We ran r²SCAN+rVV10, averaged at 300 K on InYF6 (space group P-6) and found that its average effective mass of holes is 9.62 m_e.